Simulation summary

When Pt6ZnSi [P4/mmm] is calculated with MACE-MPA-0 (machine-learned potential), the minimum optical phonon frequency ω_min at the Γ point (imaginary modes negative) is -68.46 cm-1.
We ran GGA-PBE on NbV [Cmmm, No. 65] (under biaxial strain of -2.4% in the (010) plane) and found that its cell volume per atom is 15.6 Å3/atom.
We ran GGA-PBE on HfSi2O6 [C222] (-1% uniaxial strain along [010]) and found that its cell volume per atom is 17.2 Å3/atom.
When AlN (under biaxial strain of +3.6% in the (0001) plane) is calculated with GW (G0W0@PBE), the calculated band gap is 5.01 eV. When unstrained AlN (wurtzite, P63mc) is measured, the band gap is 6.2 eV (298 K).
When PtNi2 [I4/mmm] (+1.6% uniaxial strain along [110]) is calculated with MEAM (force field) (remark: doubtful: it relaxed to a cell whose proportions differ from the given one's by over 8%), the energy relative to the unstrained structure is 0.788 meV/atom and the σ_uniaxial (tensile > 0) is 1.297 GPa.
When ordered Mg0.5Zn0.5O [P3m1, No. 156] is calculated with MS2, the calculated band gap is 1.59 eV. Measurements on Mg0.5Zn0.5O (alloy) find a band gap of 4.5 eV (film, metastable solid solution).
When ordered Al0.5In0.5N [Amm2, No. 38] is calculated with PBE+D3(BJ), the ρ is 5.117 g/cm³, the mean NN distance is 1.904 angstrom, the a-axis lattice constant is 5.559 angstrom, the unit cell dimension b is 3.323 angstrom, the c is 17.90 angstrom and the average In-site bond length (3 nearest neighbors) is 2.063 angstrom.
When a 2D sheet of ordered Mg0.5Hg0.5Cl2 is calculated with GGA-PBE, the ionization potential is 7.55 eV.